rhombohedral Mg₃ZnO₄ (R3̄m, no. 166)
functional: HSE06+D3(BJ)
theoretical minimum direct energy gap: 5.176 eV

cubic Ca₂Si
functional: r²SCAN
theoretical minimum direct energy gap: 0.798 eV
measured: Ca2Si (Pnma): band gap 0.9 eV (298 K, from conductivity slope or optical absorption edge, not stated which)

trigonal GeIn₃SbSe₇ (P3m1, no. 156), -0.75% biaxial strain in the (0001) plane
functional: PBE0
theoretical minimum direct energy gap: 1.616 eV

cubic CsRb₃H₄ (Pm3̄m, no. 221), +1.5% uniaxial strain along [110]
functional: RPBE
theoretical minimum direct energy gap: 2.727 eV